Calculated properties

Ta$_{2}$NbN$_{3}$ (tantalum niobium nitride) [P$\bar{6}$, #174] | rev-vdW-DF2 (remark: doubtful) | electronic density of states near the Fermi level (within about 0.4 eV): 0.154 states/eV per atom
Cs$_{2}$GeF$_{6}$(110) [Fm$\bar{3}$m, #225], 13.0 Å film | PBE0@PBE | computed lowest direct band-gap energy E$_{dir}$: 8.867 eV
2H-TaS$_{2}$, two-dimensional (2D) nanosheet, 1 layer | PET-MAD-S 1.6 (machine-learned potential) (remark: doubtful: it includes the strain energy of another functional's geometry) | ΔH$_{f}$: -1.20 eV/atom
InGa2P2As [Imm2] | DFT (PBEsol) | hole effective mass (harmonic mean over directions): 0.130 m_e | Voigt–Reuss–Hill shear modulus: 40.84 GPa | modulus of elasticity (Hill average): 103.4 GPa | polycrystalline Poisson's ratio ν (Hill average): 0.266 | empirically predicted hardness H$_{V}$: 6.167 GPa
ZrPtSi$_{2}$ (zirconium platinum silicide) [Pmn2$_{1}$, #31] | PET-MAD-S 1.6 (machine-learned potential) (remark: without LO-TO splitting) | maximum zone-center phonon frequency (no LO-TO splitting): 382 cm⁻¹
CuSnO$_{2}$ (copper tin oxide) [P4mm, #99], two-dimensional (2D) nanosheet, 3 layers | PBE+D3 | cleaving energy: 0.50 J/m2
VFeB2 [Amm2], (010) surface, 9.0 Å film | DFT (PBE) | work function: 4.43 eV
ordered In$_{0.5}$Ga$_{0.5}$Se [P$\bar{3}$m1, #164], silicon on the gallium site, under -1.2% of biaxial strain in the (0001) plane, 1 in 8 | PBE+D3(BJ) | unit-cell edge length a: 3.847 Å | c-axis length: 16.46 Å | average distance from the dopant site to its 4 nearest neighbors: 2.448 Å | change in average atomic volume: -0.728 %
K$_{2}$PtSi$_{2}$ (potassium platinum silicide) [P$\bar{3}$m1, #164], (11$\bar{2}$0) slab, 8.6 Å film | DFT (PBEsol) | work function: 3.54 eV
Cd$_{2}$ZnSe$_{2}$Te [Cm, #8], neutral cadmium-site vacancy (site 4 of 4), 36-atom cell, from the pure elements | DFT (PBE) (remark: doubtful: it includes the strain energy of another functional's geometry) | formation energy: 2.16 eV
wurtzite ZnS(11$\bar{2}$0), 5.8 Å film | DFT (PBE) | conduction band minimum below the vacuum level: 3.52 eV; vs observed: ZnS (cubic, F-43m): electron affinity 3.9 eV (298 K)
LaSO(110) [Cmce, #64], 10.9 Å film | DFT (PBE) | VBM depth below vacuum: 3.70 eV
YSc$_{3}$Pt$_{4}$Bi$_{4}$ intermetallic [P$\bar{4}$3m, #215] | r2SCAN meta-GGA | speed of sound (shear waves, polycrystal): 2.085 km s⁻¹ | Θ$_{D}$ (elastic): 242.8 K
InSe (indium selenide) [Pnnm, #58] | DFT (PBEsol) | atomic volume: 25.4 Å³/atom
TiSiO$_{4}$ [Cmmm, #65] | DFT (PBEsol) | atomic volume: 9.1 Å³/atom
ordered KCl$_{0.6}$Br$_{0.4}$ [C2/m, #12] | DFT (PBE) | ΔH$_{f}$: -1.92 eV/atom